reaction CFBrI(g) + e⁻ → CFI⁺(g) + Br(g) + 2e⁻; CCSD(T)//ωB97X-D3(BJ) (remark: not checked against measurements); thermochemical onset at 0 K: 11.28 eV
gas-phase dissociative ionization e⁻ + Si(NH2)(NMe2)3 → Si(NMe2)3⁺ + NH2 + 2 e⁻; B2GP-PLYP-D3(BJ)//ωB97X-D3(BJ) (remark: not checked against measurements); thermochemical onset at 0 K: 9.48 eV
gas-phase dissociative ionization e⁻ + MoCp2(OMe)2 → MoCp2(OMe) + OCH3⁺ (rearranged) + 2 e⁻; ωB97M-V//ωB97X-D3(BJ) (remark: not checked against measurements); thermochemical onset at 0 K: 9.44 eV
gas-phase dissociative ionization e⁻ + AlMe(OEt) → AlMe⁺ + OEt + 2 e⁻; r²SCAN-D4//ωB97X-D3(BJ) (remark: not checked against measurements; a structure keeps a stray imaginary mode); thermochemical onset at 0 K: 11.01 eV
gas-phase ion-pair formation e⁻ + SiCl3(OiPr) → SiCl2(OiPr)⁺ + Cl⁻ + e⁻; B2GP-PLYP-D3(BJ)//ωB97X-D3(BJ) (remark: not checked against measurements); thermochemical onset at 0 K: 8.24 eV
reaction InHBr2(g) + e⁻ → InBr2⁺(g) + H(g) + 2e⁻; ωB97M-V//ωB97X-D3(BJ) (remark: not checked against measurements); thermochemical onset at 0 K: 10.61 eV
dissociative electron capture by gaseous CFCl2I to give CFCl2 + I⁻; r²SCAN-D4//ωB97X-D3(BJ) (remark: not checked against measurements); thermochemical onset at 0 K: -1.31 eV
the gas-phase ion-pair formation e⁻ + Ir(NH2) → Ir⁺ + NH2⁻ + e⁻; B2GP-PLYP-D3(BJ)//ωB97X-D3(BJ) (remark: not checked against measurements; a ground state's spin is unsure); thermochemical onset at 0 K: 11.27 eV
the gas-phase ion-pair formation e⁻ + RuMe(CO) → Ru(CO)⁺ + CH3⁻ + e⁻; PBE0-D3(BJ)//ωB97X-D3(BJ) (remark: not checked against measurements); thermochemical onset at 0 K: 9.94 eV
gas-phase dissociative electron attachment e⁻ + SiH3(CH2Ph) → SiH3⁻ + CH2Ph; ωB97M-V//ωB97X-D3(BJ) (remark: not checked against measurements); thermochemical onset at 0 K: 1.81 eV
gas-phase dissociative ionization e⁻ + Si(NMe2)(OMe)3 → Si(NMe2)(OMe)2 + OCH3⁺ (rearranged) + 2 e⁻; B2GP-PLYP-D3(BJ)//ωB97X-D3(BJ) (remark: not checked against measurements); thermochemical onset at 0 K: 12.42 eV
gas-phase dissociative electron attachment e⁻ + nPrNH2 → CH3CH2CHNH2 + H⁻, parent molecule: propylamine; ωB97M-V//ωB97X-D3(BJ) (remark: not checked against measurements); thermochemical onset at 0 K: 3.08 eV
gas-phase dissociative electron attachment e⁻ + Mo(CO)2(PMe3) → Mo(CO)2⁻ + PMe3; r²SCAN-D4//ωB97X-D3(BJ) (remark: not checked against measurements); thermochemical onset at 0 K: 1.11 eV
gas-phase dissociative ionization e⁻ + Ir(hfac)(cod) → Ir(hfac)⁺ + cod + 2 e⁻, cod: 1,5-cyclooctadiene, hfac: hexafluoroacetylacetonato; r²SCAN-D4//ωB97X-D3(BJ) (remark: not checked against measurements); thermochemical onset at 0 K: 13.25 eV
gas-phase dissociative ionization e⁻ + CH2NMe2 → CH3N(CH)CH3 + H⁺ + 2 e⁻, parent molecule: dimethylaminomethyl radical; CCSD(T)//ωB97X-D3(BJ) (remark: not checked against measurements); thermochemical onset at 0 K: 16.55 eV
the gas-phase dissociative electron attachment e⁻ + GaMe2(OAc) → GaMe(OAc)⁻ + CH3; B2GP-PLYP-D3(BJ)//ωB97X-D3(BJ) (remark: not checked against measurements); thermochemical onset at 0 K: 1.84 eV